Calculations on tetragonal Sr$_2$Mg$_4$Sn$_3$Bi (No. 115) with r2SCAN yield an absorption of a small sphere in water (400 to 700 nm) of 9.4 μm²/μm³ and an absorption of a small sphere in water (700 to 1350 nm) of 7.6 μm²/μm³.

Calculations on tetragonal Ba$_2$IrN (No. 122) with r²SCAN+rVV10 yield an absorption of a small sphere in water (400 to 700 nm) of 26 μm²/μm³ and an absorption of a small sphere in water (700 to 1350 nm) of 11 μm²/μm³.

Calculations on CaMgIn2 (Pnma) with r2SCAN yield an absorption of a small sphere in water (400 to 700 nm) of 11 μm²/μm³ and an absorption of a small sphere in water (700 to 1350 nm) of 2.9 μm²/μm³.

Calculations on Ca3Al2Si4 (C2/m) with r2SCAN yield an absorption of a small sphere in water (400 to 700 nm) of 9.5 μm²/μm³ and an absorption of a small sphere in water (700 to 1350 nm) of 2.5 μm²/μm³.

Calculations on Sr2AgAu7 (P-4m2) with r2SCAN yield an absorption of a small sphere in water (400 to 700 nm) of 30 μm²/μm³ and an absorption of a small sphere in water (700 to 1350 nm) of 6.7 μm²/μm³.

With r2SCAN, we obtain for tetragonal MgIr$_2$Al$_2$ (No. 127) an absorption of a small sphere in water (400 to 700 nm) of 17 μm²/μm³ and an absorption of a small sphere in water (700 to 1350 nm) of 6.9 μm²/μm³.

With r2SCAN, we obtain for tetragonal Ta$_5$W$_4$Mn (No. 123) an absorption of a small sphere in water (400 to 700 nm) of 13 μm²/μm³ and an absorption of a small sphere in water (700 to 1350 nm) of 4.6 μm²/μm³.

Calculations on orthorhombic Sc$_4$RhGa$_3$ (No. 25) with r2SCAN yield an absorption of a small sphere in water (400 to 700 nm) of 19 μm²/μm³ and an absorption of a small sphere in water (700 to 1350 nm) of 5.7 μm²/μm³.